Calculated properties

According to r2SCAN, Au1 Pt1 Sc2 (Fm3̄m, cubic) has a computed band gap with spin-orbit coupling of 0.00 eV. At the r2SCAN level, La3 Pd2 Sn3 (Cmcm, orthorhombic) shows a computed band gap with spin-orbit coupling of 0.00 eV. According to r2SCAN, Hf4Fe2AsP (Pm) has a computed band gap with spin-orbit coupling of 0.00 eV. At the r2SCAN level, In1 Rh4 Sn6 (I4̄2m, tetragonal) shows a computed band gap with spin-orbit coupling of 0.00 eV. According to r2SCAN, Ta2Co2RuIrZn2 (P-4m2) has a computed band gap with spin-orbit coupling of 0.00 eV. According to r2SCAN, Pd6BiSb (Pmma) has a computed band gap with spin-orbit coupling of 0.00 eV. According to r2SCAN, Al4 Au1 Ni5 (P4/mmm, tetragonal) has a computed band gap with spin-orbit coupling of 0.00 eV. According to HSE06, Ag1 As2 Au1 Sr2 (P6̄m2, hexagonal) has a computed band gap with spin-orbit coupling of 0.00 eV. At the HSE06 level, Pt3 Sb2 (P3̄m1, trigonal) shows a computed band gap with spin-orbit coupling of 0.00 eV. According to r2SCAN+rVV10, Br8 Na1 Np1 Tl2 (P2/m, monoclinic) has a computed band gap with spin-orbit coupling of 0.00 eV. At the HSE06 level, Br9 Cs3 Sn2 (P3̄m1, trigonal) shows a computed band gap with spin-orbit coupling of 0.00 eV. According to HSE06, Au1 K1 Te1 (P6₃/mmc, hexagonal) has a computed band gap with spin-orbit coupling of 0.00 eV. At the HSE06 level, Al1 Cu2 Te3 (Cc, monoclinic) shows a computed band gap with spin-orbit coupling of 0.00 eV. According to r2SCAN, Ti4Pd3Au2 (C2/m) has a computed band gap with spin-orbit coupling of 0.00 eV. According to HSE06, Au2 Ba2 Sb1 (C2/m, monoclinic) has a computed band gap with spin-orbit coupling of 0.00 eV. At the r2SCAN level, YMgPt4 (F-43m) shows a computed band gap with spin-orbit coupling of 0.00 eV. According to r2SCAN, Ac1 K1 O3 Rh1 (C2/m, monoclinic) has a computed band gap with spin-orbit coupling of 0.00 eV. According to r2SCAN, TaV2Mo6 (P-1) has a computed band gap with spin-orbit coupling of 0.00 eV. According to r2SCAN, Ca1 Hf2 Ir3 (P4/mmm, tetragonal) has a computed band gap with spin-orbit coupling of 0.00 eV. According to r2SCAN, Ir2 Ru1 Zr1 (P4/mmm, tetragonal) has a computed band gap with spin-orbit coupling of 0.00 eV. At the r2SCAN level, Ca2 Ni3 Rh1 Sn4 (P4̄m2, tetragonal) shows a computed band gap with spin-orbit coupling of 0.00 eV. At the r2SCAN level, Mo9 S11 Tl2 (R3̄, rhombohedral) shows a computed band gap with spin-orbit coupling of 0.00 eV. At the r2SCAN level, Cu3 Hf4 Rh1 (Pmmm, orthorhombic) shows a computed band gap with spin-orbit coupling of 0.00 eV. At the r2SCAN level, Ir3Zn2Ga (Cmmm) shows a computed band gap with spin-orbit coupling of 0.00 eV. At the r2SCAN+U level, CuTa2O6 (Pmmm) shows a computed band gap with spin-orbit coupling of 1.79 eV. In experiments on CuTa2O6 (phase not stated), the band gap is 2.4 eV. At the r2SCAN+rVV10 level, At2 Ba4 Se1 Te1 (P2/m, monoclinic) shows a computed band gap with spin-orbit coupling of 0.00 eV. According to HSE06, As2 Ir1 La1 (R3̄m, rhombohedral) has a computed band gap with spin-orbit coupling of 0.00 eV. According to r2SCAN, As1 Co1 Sn1 (Pmn2₁, orthorhombic) has a computed band gap with spin-orbit coupling of 0.00 eV. At the r2SCAN level, In4 Pd3 Pt2 (C2/m, monoclinic) shows a computed band gap with spin-orbit coupling of 0.00 eV. According to HSE06, Nb1 Se4 Te1 (C2/c, monoclinic) has a computed band gap with spin-orbit coupling of 0.00 eV. At the HSE06 level, PbTe3 (P4/nmm) shows a computed band gap with spin-orbit coupling of 0.00 eV. According to HSE06, Pd3Te4 (C2/m) has a computed band gap with spin-orbit coupling of 0.00 eV. Experiment gives Pd1.5Te2 (alloy) a band gap of 0 eV (a metal, no gap).